crystal, symmetry, system, method, calculated energy gap [eV]
C₂H₆Se₆, P2₁/c, -, rVV10, 0.36
Ca₃Ag₂Sn, P4/mmm, lattice fixed to that of Ca₃Ag₂Ga, hybrid DFT (HSE06), 0.00